HSE06 predicts that rubidium uranium plutonium sulfide (Rb₃U₂PuS₆) [C2/m] has a computed band-gap energy of 0.5 eV.

HSE06 predicts that Na7O2(PO4) [Ibam] has a computed band-gap energy of 3.0 eV.

HSE06 predicts that ScGaMoO6 [P42nm] has a computed band-gap energy of 2.9 eV.

r2SCAN+rVV10 gives lithium gold bromide (LiAuBr₄) [P2₁/c] a computed band-gap energy of 1.1 eV.

r2SCAN predicts that KCm(NH2)4 [C2/c] has a computed band-gap energy of 2.7 eV.

HSE06 predicts that sodium uranium tin selenide (Na₂U₂SnSe₆) [C2/m] has a computed band-gap energy of 1.7 eV.

r2SCAN predicts that the Ba-Sr-Au compound Ba₄SrAu₃ [Cc] has a computed band-gap energy of 0.0 eV.

HSE06 gives sodium yttrium protactinium selenide (Na₃Y₂PaSe₆) [C2/m] a computed band-gap energy of 0.0 eV.

HSE06 predicts that TcTeS [F-43m] has a computed band-gap energy of 0.2 eV.

HSE06 gives lithium palladium iridium oxide (Li₄PdIrO₆) [C2] a computed band-gap energy of 1.5 eV.

HSE06 predicts that potassium thorium bromide (K₂ThBr₆) [P2₁/c] has a computed band-gap energy of 5.6 eV.

r2SCAN predicts that the U-Au-Al compound UAu₂Al₂ [P4/nmm] has a computed band-gap energy of 0.0 eV.

HSE06 gives lithium manganese palladium oxide (Li₄MnPdO₆) [C2] a computed band-gap energy of 3.4 eV.

HSE06 predicts that C14H8CuF4N4O4 [P-1] has a computed band-gap energy of 3.7 eV.

GW (G₀W₀@r2SCAN) predicts that Bi6O8S [R-3] has a computed band-gap energy of 3.1 eV.

r2SCAN predicts that niobium manganese silicide (NbMnSi) [Pnma] has a computed band-gap energy of 0.0 eV.

r2SCAN predicts that Ag2Pt2O7 [Fd-3m] has a computed band-gap energy of 0.0 eV.

r2SCAN gives the Zr-Ni compound ZrNi₄ [Imma] a computed band-gap energy of 0.0 eV.

r2SCAN predicts that titanium niobium boride (Ti₄NbB₆) [Cmmm] has a computed band-gap energy of 0.0 eV.

HSE06 gives GdHPo [P-6m2] a computed band-gap energy of 2.1 eV.

r2SCAN+rVV10 gives cesium potassium aluminum arsenide (Cs₂KAlAs₂) [Ibam] a computed band-gap energy of 1.2 eV.

HSE06 gives copper magnesium platinum oxide (CuMgPtO₄) [Imma] a computed band-gap energy of 2.1 eV.

HSE06 gives Cs2GeI2Br2 [I4/mmm] a computed band-gap energy of 1.8 eV.

r2SCAN+rVV10 gives Cr₂K₂SiSe₆ [C2/m] a computed band-gap energy of 1.6 eV.